Nb3AuN in Cmcm by r2SCAN meta-GGA → nearest-neighbour bond length d(Nb–N) 2.12 Å, nearest-neighbour bond length d(Nb–Au) 2.83 Å
Ba2Ti2O5 in Pmmm by r2SCAN+U → nearest-neighbour bond length d(Ti–O) 1.97 Å, nearest-neighbour bond length d(Ba–O) 2.79 Å